Computed values

CaAg2Te2 in P-3m1; vdW-DF3-opt2 (remark: without LO-TO splitting); highest Γ-point phonon frequency: 174 1/cm